Computed values

CaRhAg [Imma, orthorhombic] by r²SCAN => shear modulus of elasticity 38.1 GPa, E-modulus 101 GPa, Poisson ratio (ν) 0.33, D_calc 7.18 g/cm³, bulk modulus of elasticity 97.2 GPa, universal elastic anisotropy (A_U) 0.54
CaScIn2 [P4/mmm, tetragonal] by r²SCAN => D(E_F) 0.29 per eV per atom
GdBiBr6 [C2, monoclinic] by r2SCAN+rVV10 => saturation magnetic polarisation J_s 0.29 T
Y3Ru2Ir [P4/mmm] by r²SCAN => C_abs/V of a small sphere in water (400–700 nm) 21 μm²/μm³, C_abs/V of a small sphere in water (700–1350 nm) 7.3 μm²/μm³
RbCdI3·H2O [Cc, monoclinic] by r2SCAN+rVV10 => O–H nearest-neighbor distance 0.97 Å, Cd–I nearest-neighbor distance 2.75 Å, Rb–O nearest-neighbor distance 2.87 Å
CsPaSb2 [R-3m] by r2SCAN+rVV10 => ΔE(VB1–VB2) 0.00 eV
ScZr2InC [P4/mmm] by r²SCAN => reflectivity for light of wavelength 450 nm 60 %, reflectivity for light of wavelength 550 nm 51 %, reflectivity for light of wavelength 633 nm 47 %, reflectivity for light of wavelength 650 nm 46 %
AgBi4S7 [Cm] by r2SCAN+rVV10 => D_calc 6.61 g/cm³
Ca2Bi2O2Se3 [C2/m, monoclinic] by r²SCAN => avg. Bader vol. (Ca) 13.8 Å³, avg. Bader vol. (Bi) 23.0 Å³, avg. Bader vol. (O) 15.3 Å³, avg. Bader vol. (Se) 34.5 Å³
FeCo [Fd-3m, cubic] by r²SCAN => Re(ε) at 633 nm -6.5, imaginary part of the dielectric function at 633 nm 21
Ca2Ni2Zn15 [R-3m] by r²SCAN => ε_2^inter(0.5 eV) 166, ε_2^inter(0.75 eV) 83, ε_2^inter(1 eV) 54, ε_2^inter(1.25 eV) 36, ε_2^inter(1.5 eV) 26, ε_2^inter(2 eV) 21
Hf3Ni4Sb2As2 [I-42m] by HSE06 => calculated smallest direct band-gap energy E_g,dir 1.31 eV, calculated band gap with SOC 0.64 eV, calculated direct band gap with SOC 1.24 eV
CuCNH2S2 [P212121] by r²SCAN => volume 13.4 Å³/atom
SrIrAs2 [Cmcm, orthorhombic] by r²SCAN (remark: metallic, and in good metals electrons carry most of the heat) => bulk modulus divided by modulus of rigidity 2.67, speed of sound (longitudinal) 4.04 km/s, S-wave velocity V_S 2.02 km/s, mean sound velocity v_m 2.27 km/s, Debye characteristic temperature 243 K, glass limit of κ_lat 0.58 W/m·K
LaNi5Ga2 [Immm, orthorhombic] by r²SCAN => reflectivity for light of wavelength 450 nm 54 %, reflectivity for light of wavelength 550 nm 59 %, reflectivity for light of wavelength 633 nm 65 %, reflectivity for light of wavelength 650 nm 65 %
Ba2Pd4Zn3Ga [P-4m2, tetragonal] by r²SCAN => Pd–Ga nearest-neighbor distance 2.57 Å, Pd–Zn nearest-neighbor distance 2.57 Å, Ba–Pd nearest-neighbor distance 3.38 Å